Calculated properties

RPBE//r²SCAN+rVV10 predicts that the reaction Sb2(g) → Sb2* (adsorption of a growth species) on clean (2×2)-reconstructed GaAs(111)B surface (1.66 nm² supercell) (remark: not checked against measurements; a bond of the slab itself opens) has an adsorption energy (negative if bound) of -0.48 eV. BEEF-vdW on rescaled rev-vdW-DF2 geometries gives atomic F on the Al-terminated Al3Ti(110) surface (1.4 F atoms/nm², most stable site) (remark: the same calculation in rev-vdW-DF2 missed its lab check on pure metals) an adsorption energy (F taken from gaseous HF minus ½ H2, negative if exothermic) of -1.52 eV. HSE06-D3(BJ)//r²SCAN+rVV10 predicts that the reaction InCH3(g) → InCH3* (adsorption of a growth species) on InN(0001) with adsorbed H (three-quarters of the surface atoms H-terminated, A = 1.30 nm² per cell) (remark: not checked against measurements) has an adsorption energy (negative if bound) of -2.42 eV. r²SCAN+rVV10 gives the reaction P2(g) → P2* (adsorption of a growth species) on clean AlAs(001)-c(4×4)β surface (cell area 1.28 nm²) (remark: not checked against measurements; a bond of the slab itself opens) an adsorption energy (negative if bound) of -0.77 eV. r²SCAN+rVV10 predicts that one N2 molecule on free-standing graphene with a 16-atom hole (four rings, fused as in pyrene) whose 10 rim atoms are replaced by O (remark: r2SCAN+rVV10 missed its lab check on the few such cases measured) has an adsorption energy (in its physisorption well, negative if bound) of -0.113 eV. RPBE-D3(0) on r²SCAN+rVV10 geometries predicts that one Ne atom on free-standing monolayer h-BN with a 13-atom hole (the three rings about one B) whose 9 rim atoms each carry one H (remark: r2SCAN+rVV10 missed its lab check on the few such cases measured) has an adsorption energy (in its physisorption well, negative if bound) of -0.075 eV. RPBE on rescaled rev-vdW-DF2 geometries predicts that an adatom of fluorine on the ZrSi₂(021) surface terminated by silicon atoms (a, b, c with c < a < b, 1.6 atoms of F per nm², most favourable site) (remark: the same calculation in rev-vdW-DF2 missed its lab check on pure metals) has an adsorption energy (F taken from gaseous HF minus ½ H2, negative if exothermic) of -1.15 eV. r²SCAN+rVV10 gives one H₂S molecule on free-standing monolayer hexagonal BN with a 13-atom nanopore (the three rings meeting at one B) whose 9 rim atoms each bear a single H (remark: r2SCAN+rVV10 missed its lab check on the few such cases measured) an adsorption energy (in its physisorption well, negative if bound) of -0.320 eV. BEEF-vdW on rescaled rev-vdW-DF2 geometries predicts that B/Rh(211) (stepped surface) (boron coverage of 1.4 nm⁻², most stable position) (remark: the same calculation in rev-vdW-DF2 missed its lab check on pure metals) has an adsorption energy (B taken from gaseous BH3 minus 3/2 H2, negative if exothermic) of -1.85 eV. r²SCAN+rVV10 gives an isolated H₂ molecule on free-standing monolayer 1H-MoSe₂ with one missing Se atom in the upper face (remark: r2SCAN+rVV10 missed its lab check on the few such cases measured; the molecule can also react with the sheet) an adsorption energy (in its physisorption well on the upper side, negative if bound) of -0.072 eV. BEEF-vdW on rescaled rev-vdW-DF2 geometries gives atomic S on the Si-terminated PtSi(011) surface (axes b < a < c, 1.3 S atoms/nm², most stable site) (remark: the same calculation in rev-vdW-DF2 missed its lab check on pure metals) an adsorption energy (S taken from gaseous H2S minus H2, negative if exothermic) of -0.92 eV. rev-vdW-DF2//r²SCAN+rVV10 gives the reaction P2(g) → P2* (adsorption of a growth species) on clean (2×2)-reconstructed InAs(111)B surface (1.92 nm² supercell) (remark: not checked against measurements; a bond of the slab itself opens) an adsorption energy (negative if bound) of -0.58 eV. ωB97M-V//r²SCAN+rVV10 gives the reaction P2(g) → P2* (adsorption of a growth species) on clean InP(111)A-(2×2) surface (1.80 nm² supercell) (remark: not checked against measurements) an adsorption energy (negative if bound) of -0.75 eV. BEEF-vdW on rescaled rev-vdW-DF2 geometries predicts that the nitrogen atom adsorbed on the Al/Rh termination of RhAl(110) (nitrogen coverage of 1.3 nm⁻², most stable position) (remark: the same calculation in rev-vdW-DF2 missed its lab check on pure metals) has an adsorption energy (N taken from gaseous NH3 minus 3/2 H2, negative if exothermic) of 1.17 eV. rev-vdW-DF2 predicts that the hydrogen atom adsorbed on the Si/Ti termination of Ti₅Si₃(0001) (hydrogen coverage of 2.1 nm⁻², most stable position) (remark: this method missed its lab check on pure metals) has an adsorption energy (H taken from gaseous ½ H2, negative if exothermic) of -1.35 eV. RPBE//r²SCAN+rVV10 gives the reaction Sb2(g) → Sb2* (adsorption of a growth species) on clean Si(111)-2×2 with adatoms (1.54 nm² cell) (remark: not checked against measurements; a bond of the slab itself opens) an adsorption energy (negative if bound) of -2.88 eV. RPBE//r²SCAN+rVV10 predicts that the reaction GaCl(g) → GaCl* (adsorption of a growth species) on AlN(0001̄) with adsorbed H (three-quarters of the surface atoms H-terminated, A = 1.00 nm² per cell) (remark: not checked against measurements) has an adsorption energy (negative if bound) of -0.62 eV. BEEF-vdW on rescaled rev-vdW-DF2 geometries gives H adsorbed on Mo(111) (hydrogen coverage of 1.9 nm⁻², most stable position) (remark: the same calculation in rev-vdW-DF2 missed its lab check on pure metals) an adsorption energy (H taken from gaseous ½ H2, negative if exothermic) of -0.47 eV. RPBE-D3(0) on r²SCAN+rVV10 geometries predicts that a single Ar atom with free-standing divacancy-containing graphene (remark: r2SCAN+rVV10 missed its lab check on the few such cases measured) has an adsorption energy (in its physisorption well, negative if bound) of -0.080 eV. rev-vdW-DF2 on r²SCAN+rVV10 geometries gives one CO molecule on free-standing trigonal-prismatic (1H) monolayer MoS₂ with a vacancy cluster of one Mo and all six surrounding S (remark: r2SCAN+rVV10 missed its lab check on the few such cases measured; the molecule can also react with the sheet) an adsorption energy (in its physisorption well, negative if bound) of -0.146 eV.